First-principles data

crystal, symmetry, case, functional, remark, result
Sn3Ti2Se10, "P-1, No. 2", "Ge replacing Sn (site 2 of 2), 1 out of 6", HSEsol, -, "near-Fermi-level density of states (DOS, window half-width ≈ 0.4 eV) 0.275 states/eV per atom"
AuSrP(11-20) slab, "P-6m2, No. 187", t_film = 6.4 Å, MS1, doubtful: it includes the strain energy of another functional's geometry, surface energy σ 0.80 J/m^2
Al4CuPd3La2, "P-4m2, No. 115", "Ni replacing Cu, 1 out of 4", r2SCAN meta-GGA, -, "cell length a 4.398 Å; unit cell dimension c 10.06 Å; doped-site bond distance d_avg, averaged over the 4 nearest neighbours 2.457 Å; volume change per atom -0.334 %"
A15 IrV3, "Pm-3n, No. 223", "Pt replacing Ir, doped with 25% platinum", WC, -, "near-Fermi-level density of states (DOS, window half-width ≈ 0.4 eV) 0.930 states/eV per atom"